* MnPt7 (I4/mmm), +1.5% uniaxial strain along [001]: PBEsol density of states N(E) averaged over approximately EF ± 0.4 eV 1.138 states/eV per atom, largest single-site spin moment (m_max) 3.833 μ_B
* Au2Bi2O4Se2Zr (I4/mmm, no. 139): LDA+U (remark: doubtful: the gap is so narrow that the bands may be inverted) hole effective mass (harmonic mean over directions) 0.505 m_0